DFT results

orthorhombic CuMnS₄Sb (Imma) by DFT-r2SCAN => rms displacement at 298 K (Cu, a) 0.125 Å, rms displacement at 298 K (Cu, b) 0.107 Å, rms displacement at 298 K (Cu, c) 0.114 Å, rms displacement at 298 K (Mn, a) 0.094 Å, rms displacement at 298 K (Mn, b) 0.096 Å, rms displacement at 298 K (Mn, c) 0.105 Å